First-principles data

orthorhombic Au2Al (100) in Pnnm, top layer 2 Au, then Au, 2 Au and 2 Al | r2SCAN meta-GGA | surface energy: 1.2 J/m²
MoPt3Si4 in Pnma, (101) surface, ending in Pt (out of Pt2Si) over PtSi (out of Pt2Si) and Pt2Si2 | r2SCAN meta-GGA | surface energy: 2.0 J/m²
cubic Li2PtSb (100) in F-43m, top layer a half layer of LiSb, then LiPt | r2SCAN meta-GGA | surface energy: 0.9 J/m²
orthorhombic Sr3GeO (110) in Pnma, top layer a half layer of Sr4Ge2, then Sr | r²SCAN+rVV10 | surface energy: 0.9 J/m²
Cu3Au-type NaPb3 (100), top layer a half layer of NaPb, then 2 Pb | r2SCAN meta-GGA | surface energy: 0.4 J/m²
monoclinic Ba4Fe3Se10 (011) in P2_1/c, top layer Se, then Ba and Se | r²SCAN+rVV10 | surface energy: 0.6 J/m²
tetragonal CdSiN2 (101) in I-42d, top layer a half layer of N, then Cd | r2SCAN meta-GGA | surface energy: 2.0 J/m²
tetragonal Sc4AsSe4 (001) in I4/m, top layer Sc4AsSe4, then Sc4AsSe4 | r2SCAN meta-GGA | surface energy: 0.4 J/m²